DFT results

Within scalar-relativistic r2SCAN, the Tc–Hf pair (neutral atoms, isolated) (lowest state found, referenced to the free atoms) (remark: not checked against measurements; r2SCAN's free Tc atom has a configuration that isn't the lowest in CCSD(T); lacks spin-orbit coupling, which matters here) is found to have an interaction energy (1.8 Å apart) of -2.194 eV and an interaction energy (2 Å apart) of -4.089 eV. the He–Nb pair (neutral atoms, isolated) (lowest state found, referenced to the free atoms) was studied in scalar-relativistic Hartree-Fock (remark: not checked against measurements), where its interaction energy (0.7 Å apart) equals 76.07 eV, its interaction energy (0.8 Å apart) equals 48.77 eV, its interaction energy (0.9 Å apart) equals 32.07 eV, its interaction energy (1 Å apart) equals 21.20 eV, its interaction energy (1.1 Å apart) equals 13.91 eV and its interaction energy (1.2 Å apart) equals 9.010 eV. Within scalar-relativistic MP2, the Ru–Ag pair (neutral atoms, isolated) (lowest state found, referenced to the free atoms) (remark: not checked against measurements; less sure, as one determinant describes the pair poorly) is found to have an interaction energy (0.5 Å apart) of 2970.6 eV. the O–Pb pair (neutral atoms, isolated) (lowest state found, referenced to the free atoms) was studied in scalar-relativistic Hartree-Fock (remark: not checked against measurements; lacks spin-orbit coupling, which matters here), where its interaction energy (0.9 Å apart) equals 130.1 eV, its interaction energy (1 Å apart) equals 82.73 eV, its interaction energy (1.1 Å apart) equals 52.25 eV, its interaction energy (1.2 Å apart) equals 31.66 eV, its interaction energy (1.3 Å apart) equals 18.11 eV and its interaction energy (1.4 Å apart) equals 9.569 eV. an isolated pair of neutral He and Ta atoms (lowest electronic state found, relative to the separate atoms) was studied in scalar-relativistic MP2 (remark: not checked against measurements; lacks spin-orbit coupling, which matters here), where its interaction energy (1.2 Å apart) equals 8.360 eV, its interaction energy (1.3 Å apart) equals 5.287 eV, its interaction energy (1.4 Å apart) equals 3.375 eV, its interaction energy (1.5 Å apart) equals 2.205 eV, its interaction energy (1.6 Å apart) equals 1.501 eV and its interaction energy (1.8 Å apart) equals 0.830 eV. an isolated pair of neutral Ne and Cl atoms (lowest electronic state found, relative to the separate atoms) was studied in scalar-relativistic Hartree-Fock (remark: not checked against measurements), where its interaction energy (0.4 Å apart) equals 821.7 eV, its interaction energy (0.45 Å apart) equals 627.0 eV, its interaction energy (0.5 Å apart) equals 483.0 eV, its interaction energy (0.6 Å apart) equals 272.4 eV, its interaction energy (0.7 Å apart) equals 155.6 eV and its interaction energy (0.8 Å apart) equals 92.60 eV. Within scalar-relativistic PBE0, the Ar–Rb pair (neutral atoms, isolated) (lowest state found, referenced to the free atoms) (remark: not checked against measurements) is found to have an interaction energy (0.2 Å apart) of 12071.7 eV, an interaction energy (0.25 Å apart) of 7383.4 eV, an interaction energy (0.3 Å apart) of 4822.1 eV, an interaction energy (0.35 Å apart) of 3340.0 eV, an interaction energy (0.4 Å apart) of 2414.0 eV and an interaction energy (0.45 Å apart) of 1741.7 eV. the K–Br pair (neutral atoms, isolated) (lowest state found, referenced to the free atoms) was studied in scalar-relativistic r2SCAN (remark: not checked against measurements), where its interaction energy (1.8 Å apart) equals 5.170 eV, its interaction energy (2 Å apart) equals 0.397 eV, its interaction energy (2.2 Å apart) equals -2.143 eV and its interaction energy (2.4 Å apart) equals -3.395 eV. Within scalar-relativistic PBE0, the Na–Sc pair (neutral atoms, isolated) (lowest state found, referenced to the free atoms) (remark: not checked against measurements) is found to have an interaction energy (0.4 Å apart) of 1056.3 eV, an interaction energy (0.45 Å apart) of 764.7 eV, an interaction energy (0.5 Å apart) of 556.9 eV, an interaction energy (0.6 Å apart) of 313.1 eV, an interaction energy (0.7 Å apart) of 190.8 eV and an interaction energy (0.8 Å apart) of 125.1 eV. the Be–Hf pair (neutral atoms, isolated) (lowest state found, referenced to the free atoms) was studied in scalar-relativistic Hartree-Fock (remark: not checked against measurements; lacks spin-orbit coupling, which matters here), where its interaction energy (1.3 Å apart) equals 12.16 eV, its interaction energy (1.4 Å apart) equals 8.933 eV, its interaction energy (1.5 Å apart) equals 6.812 eV, its interaction energy (1.6 Å apart) equals 5.056 eV, its interaction energy (1.8 Å apart) equals 2.338 eV and its interaction energy (2 Å apart) equals 0.804 eV. Within scalar-relativistic LDA, the F–Zn pair (neutral atoms, isolated) (lowest state found, referenced to the free atoms) (remark: not checked against measurements) is found to have an interaction energy (1 Å apart) of 33.17 eV, an interaction energy (1.1 Å apart) of 17.19 eV, an interaction energy (1.2 Å apart) of 7.667 eV, an interaction energy (1.3 Å apart) of 2.130 eV, an interaction energy (1.4 Å apart) of -0.989 eV and an interaction energy (1.5 Å apart) of -2.657 eV. the V–Kr pair (neutral atoms, isolated) (lowest state found, referenced to the free atoms) was studied in scalar-relativistic PBE0 (remark: not checked against measurements), where its interaction energy (0.6 Å apart) equals 802.5 eV, its interaction energy (0.7 Å apart) equals 492.6 eV, its interaction energy (0.8 Å apart) equals 309.3 eV, its interaction energy (0.9 Å apart) equals 195.5 eV, its interaction energy (1 Å apart) equals 126.5 eV and its interaction energy (1.1 Å apart) equals 83.57 eV.